formula, space group, functional, remark, result
Cd4ZnS5, R3m, r2SCAN meta-GGA, signs depend on the cell's orientation, second-harmonic coefficient (d33) 20.2 pm/V; second-harmonic coefficient (d22) -11.6 pm/V; second-harmonic coefficient (d31) -7.79 pm/V
BaGa4Se7, Pc, r2SCAN meta-GGA, signs depend on the cell's orientation, second-harmonic coefficient (d33) 25.8 pm/V; second-harmonic coefficient (d31) -15.2 pm/V; second-harmonic coefficient (d11) -14.3 pm/V; second-harmonic coefficient (d32) -13.4 pm/V; second-harmonic coefficient (d13) 7.98 pm/V; second-harmonic coefficient (d12) 2.07 pm/V